Computed values

H-terminated Si0.5Ge0.5(100)-(2×1), one H per dimer atom, with added O at 6.5 nm⁻², recoil ejection of SiHO2 from the surface, kick along the outward normal to the group SiHO2 as a whole with ligands that it shared with its neighbours, which has 1 Si-O, 1 O-Ge and 1 O-Si bonds to the surface and whose Si lies 1.21 Å below the highest atom, 1.22 nm² cell at 0 K / r2SCAN / mean Bader charge of the O bonded to it (before the kick): -1.64 e